amorphous InGaZnO_x (In/Ga/Zn molar ratio 1/3/2), O atom (bonded to 1 In, 1 Ga and 1 Zn; 3.15 Å from the defect) at an O vacancy (charge 0; the missing O was bonded to 2 Ga and 1 Zn; nearest metals Ga at 1.5 Å, Ga at 1.8 Å, Zn at 2.7 Å, Ga at 3.4 Å and Zn at 3.5 Å)
functional: r2SCAN
remark: not checked against measurements; a learned potential made the glass; with the core hole its sign may differ
initial-state O 1s binding-energy shift (relative to its element's mean in the defect-free film): 0.06 eV
initial-state O 1s binding-energy shift (relative to the same atom without the defect): 0.06 eV

amorphous InGaZnO_x (In/Ga/Zn molar ratio 2/1/1), Ga atom (bonded to 4 O; 3.88 Å from the defect) at an O vacancy holding one H (charge -1; as H on metal; the missing O was bonded to 3 In and 1 Ga; nearest metals In at 1.8 Å, In at 2.4 Å, Ga at 2.6 Å, In at 3.5 Å and In at 3.6 Å)
functional: LAK on r²SCAN geometries
remark: such values missed their lab check; a learned potential made the glass; it may ionize in a larger cell; metals trap two of the electrons, and in HSE06 such forms are almost never as stable as charge +1; includes a lasting rearrangement of the glass
quadrupole coupling C_Q of ⁷¹Ga: -18.4 MHz

Hf$_{0.5}$Zr$_{0.5}$O$_{2}$:Ti (Pca2₁, Ti on 9.38% of cation sites), zero stress, single Zr$_{15}$Hf$_{14}$Ti$_{3}$O$_{64}$ SQS, lowest-energy unconstrained switching path found, 32 f.u. reversed
functional: HSE06 on r²SCAN+rVV10 geometries
remark: the saddle is unconfirmed
calculated band gap (at the transition state): 5.06 eV

single Ru adatom on Co(0001) with Mg in a quarter of its top layer
functional: transition-state theory on RPBE
remark: not checked against measurements; the added element's arrangement is assumed; the prefactor is assumed, and may be tenfold off
rate per path of exchange with a surface atom (25 °C): 8.3e-11 s⁻¹
rate per path of exchange with a surface atom (100 °C): 2.9e-06 s⁻¹
rate per path of exchange with a surface atom (250 °C): 0.45 s⁻¹
rate per path of exchange with a surface atom (400 °C): 330 s⁻¹

polar orthorhombic (Pca21) HfO$_{2}$ with Ba on 3.12% of the cation sites and compensating vacancies on 1.56% of the O sites, (001) thin film, -2% epitaxial strain, one Hf$_{31}$BaO$_{63}$ SQS supercell, lowest unconstrained path found for ferroelectric switching of 32 f.u.
functional: r²SCAN+rVV10
remark: not checked against measurements; the path passes a structure below both polar states
switching barrier: 30.6 meV per formula unit

Si$_{0.5}$Ge$_{0.5}$(100)(2×1) with one H per dimer atom, etch step (*Ge)2(*SiH)GeH + F2(g) → (*Ge)(*SiH)GeHF + *GeF (F2 breaking the Ge-Ge back bond), surface unit cell of 1.22 nm²
functional: r²SCAN+rVV10
remark: one random arrangement of the alloy
zero-point correction to the reaction energy (from the separated reactants to the product): 0.04 eV

pair of neutral Br and La atoms in vacuum, lowest-energy state found, zero impact parameter, as a function of c.m. collision energy
functional: scalar-relativistic MP2
remark: not checked against measurements
distance of closest approach (at 1 eV): 1.996 Å
distance of closest approach (at 3 eV): 1.928 Å
distance of closest approach (at 10 eV): 1.772 Å
distance of closest approach (at 30 eV): 1.548 Å
distance of closest approach (at 100 eV): 1.239 Å
distance of closest approach (at 300 eV): 0.947 Å

Ga DB (As_2O back-bonded) near Al$_{2}$O$_{3}$/GaAs(001) with Ga termination, 0.8 Å into the GaAs from interface 1, the upper cation-terminated (001) face of GaAs against Al2O3, total charge +1, reaction: Ga-H → bare Ga + H in a nearby bond
functional: r2SCAN
remark: one path at one site in one model; the bonds that change differ from those named; the products have a lower arrangement; not checked against measurements
reverse barrier: 0.18 eV

CuAl2 (space group I4/mcm), jump of one host Al atom into a neighboring Al vacancy, 2.7 Å jump with fractional vector -0.32, -0.32, 0
functional: r2SCAN
remark: not checked against measurements
energy barrier: 0.53 eV

an extra Cu atom in amorphous Ta2O5, mean over cells' lowest sites
functional: HSE06 on r²SCAN geometries
remark: not checked against measurements; a learned potential made the glass
transition level above valence band (+2/+1): 2.72 eV

third transition state in the aqueous cleavage of the Si-O bond of Si(OH)2-O in the ring Si(OH)2O(SiH2O)3 (a cluster model of SiO2) by acid hydrolysis with H3O⁺, 3 further explicit waters, etchant at 1 mol/L, associative path; at this point: Si-O breaks and H transfer
functional: B3LYP-D4/C-PCM
Si-O distance (bond to the leaving group): 2.022 Å
magnitude of the imaginary frequency: 425 cm-1

gaseous TiBr4, 10 Pa in 100 Pa N$_{2}$
functional: unimolecular rate theory on r²SCAN-D4//PBE0-D3(BJ)
remark: the same calculation in ωB97M-V missed its lab check on main-group rates
log10 of an upper bound on the total one-step unimolecular decomposition rate in s⁻¹ (100 °C): -30.0
log10 of an upper bound on the total one-step unimolecular decomposition rate in s⁻¹ (200 °C): -20.5
log10 of an upper bound on the total one-step unimolecular decomposition rate in s⁻¹ (300 °C): -14.4
log10 of an upper bound on the total one-step unimolecular decomposition rate in s⁻¹ (400 °C): -10.3
temperature at which an upper bound on the total one-step unimolecular decomposition rate reaches 0.01 s⁻¹: 800 °C

gaseous Se(SiH3)⁺, triplet, cation of: (silyl)selenium
functional: ωB97X-D3(BJ)
Se-Si distance: 2.382 Å

gaseous Se(OH)(OiPr), name: hydroxo(isopropoxo)selenium
functional: ωB97M-V without VV10//ωB97X-D3(BJ)
remark: not checked against measurements
mean static electronic polarizability: 11.3 Å³

Si, B$_{Si}$–S$_{Si}$ complex, charge 0, spin 1/2, about C3v symmetry, nucleus: Si with 1 S at 2.33 Å and 3 Si at 2.34 to 2.37 Å, 4.37 Å from the atom with the most spin, mean of 3 alike
functional: PBEsol on HSE06 geometries
remark: probably depends on the cell's size
net spin on the atom (in its Voronoi cell): 0.048 electrons

bare Ru(0001), reaction [C4H9S]* + HfCp(OMe)3 → OMe* + [C4H9S]Hf(C5H5)(OMe)2 (HfCp(OMe)3 = (cyclopentadienyl)trimethoxohafnium) at a full inhibitor layer of butanethiol (bound by BuSH → C4H9S* + ½ H2; 5.7 per nm²), less one molecule per cell,, 1.57 nm² cell, gas at 10 Pa
functional: transition-state theory on optB88-vdW//r²SCAN+rVV10
remark: not checked against measurements; from a constrained structure, not a true saddle; the true top may be higher; with estimated vibrations
log10 of the rate constant of the reaction from the adsorbed state in s⁻¹ (250 °C): -22.9